Simulation summary

Q: What does PET-MAD-S 1.6 (machine-learned potential) give for Cd2SiGeN4 in P3m1 ((1,1) superlattice)?
A: The C44 is 45.59 GPa.

Q: What does PET-OMat-S (machine-learned potential) give for LaThAg4 in P6/mmm ((2,2) superlattice)?
A: The C44 is 21.40 GPa, the Poisson's ratio (Hill) is 0.338, the longitudinal wave speed c_L in a polycrystal is 3.210 km s⁻¹, the polycrystalline shear wave velocity is 1.587 km s⁻¹ and the Debye temperature (elastic) is 183.7 K.

Task: estimate the PBE result for wurtzite AlAs in P6_3mc.
Answer: C44 31.71 GPa

Task: estimate the Stillinger-Weber (force field) result for ordered HgSe0.5S0.5 in P3m1.
Answer: C44 19.19 GPa and max. Γ phonon freq. (computed cell) 338.7 cm^-1

Task: estimate the PET-OMAD-S (machine-learned potential) result for Zn4S2TeSe in I-42m.
Answer: C44 38.22 GPa, max. Γ phonon freq. (computed cell) 293.8 cm^-1, Poisson's ratio (Hill) 0.302, longitudinal wave speed c_L in a polycrystal 4.522 km s⁻¹, polycrystalline shear wave velocity 2.409 km s⁻¹ and Debye temperature (elastic) 285.9 K

Q: What does MACE-MPA-0 (machine-learned potential) give for Mg3AsP in P-3m1 (2 + 2 superlattice)?
A: The C44 is 21.16 GPa, the Poisson's ratio (Hill) is 0.387, the longitudinal wave speed c_L in a polycrystal is 5.211 km s⁻¹, the polycrystalline shear wave velocity is 2.236 km s⁻¹ and the Debye temperature (elastic) is 273.6 K.

Q: What does MACE-MPA-0+D3(BJ) (machine-learned potential) give for NaLiTe in P4/nmm?
A: The C44 is 9.35 GPa and the max. Γ phonon freq. (computed cell) is 366.2 cm^-1.

Task: estimate the PET-OMAD-S (machine-learned potential) result for Sc2AlGaN4 in P3m1 ((1,1) superlattice).
Answer: C44 60.66 GPa

Task: estimate the SevenNet-0 (machine-learned potential) result for BaPbHfSnO6 in P4/mmm ((2,2) superlattice).
Answer: C44 72.02 GPa, Poisson's ratio (Hill) 0.272, longitudinal wave speed c_L in a polycrystal 5.571 km s⁻¹, polycrystalline shear wave velocity 3.117 km s⁻¹ and Debye temperature (elastic) 423.6 K

Task: estimate the PET-MAD-S 1.6 (machine-learned potential) result for InBPSb in P3m1.
Answer: C44 27.80 GPa, max. Γ phonon freq. (computed cell) 664.2 cm^-1, Poisson's ratio (Hill) 0.270, empirical-model Hv 6.328 GPa, longitudinal wave speed c_L in a polycrystal 4.999 km s⁻¹ and polycrystalline shear wave velocity 2.806 km s⁻¹

Q: What does PET-MAD-S 1.6+D3(BJ) (machine-learned potential) give for HfZrS2Se2 in P3m1 ((1,1) superlattice)?
A: The C44 is 7.93 GPa.

Q: What does PET-OMat-S (machine-learned potential) give for AlInGa2Sb4 in P-4m2 ((1,1) superlattice)?
A: The C44 is 32.00 GPa, the Poisson's ratio (Hill) is 0.259, the empirical-model Hv is 3.637 GPa, the longitudinal wave speed c_L in a polycrystal is 3.831 km s⁻¹, the polycrystalline shear wave velocity is 2.186 km s⁻¹ and the Debye temperature (elastic) is 228.7 K.

Q: What does MACE-MPA-0 (machine-learned potential) give for RbKNb2O6 in P4mm (1 + 1 superlattice)?
A: The C44 is 27.68 GPa.

Q: What does SevenNet-0 (machine-learned potential) give for Mg2ZnCuO4 in P-6m2 ((1,1) superlattice)?
A: The C44 is 70.39 GPa and the Poisson's ratio (Hill) is 0.384.

Q: What does MACE-MPA-0 (machine-learned potential) give for ScInAlGaO6 in R3 ((1,1) superlattice)?
A: The C44 is 73.71 GPa, the max. Γ phonon freq. (computed cell) is 638.1 cm^-1, the Poisson's ratio (Hill) is 0.286, the longitudinal wave speed c_L in a polycrystal is 7.092 km s⁻¹, the polycrystalline shear wave velocity is 3.884 km s⁻¹ and the Debye temperature (elastic) is 583.8 K.

Q: What does MACE-MPA-0 (machine-learned potential) give for BaSrCd4As4 in P-3m1 ((1,1) superlattice)?
A: The C44 is 22.69 GPa, the Poisson's ratio (Hill) is 0.283, the longitudinal wave speed c_L in a polycrystal is 3.737 km s⁻¹, the polycrystalline shear wave velocity is 2.056 km s⁻¹ and the Debye temperature (elastic) is 226.3 K.

Q: What does PET-MAD-S 1.6+D3(BJ) (machine-learned potential) give for ordered GeS1.5Se0.5 in P3m1?
A: The C44 is 9.15 GPa and the max. Γ phonon freq. (computed cell) is 406.9 cm^-1.

Q: What does PET-OMat-S (machine-learned potential) give for TaNbC in P3m1?
A: The C44 is 77.16 GPa, the Poisson's ratio (Hill) is 0.301, the longitudinal wave speed c_L in a polycrystal is 5.623 km s⁻¹, the polycrystalline shear wave velocity is 2.998 km s⁻¹ and the Debye temperature (elastic) is 412.5 K.

Task: estimate the SevenNet-l3i5 (machine-learned potential) result for NaLiTi4O6 in P-3m1 (1 + 1 superlattice).
Answer: C44 50.18 GPa, Poisson's ratio (Hill) 0.350, longitudinal wave speed c_L in a polycrystal 6.417 km s⁻¹, polycrystalline shear wave velocity 3.080 km s⁻¹ and Debye temperature (elastic) 479.9 K

Task: estimate the PET-OMAD-S (machine-learned potential) result for In6As4SbP in P3m1 ((1,1) superlattice).
Answer: C44 21.31 GPa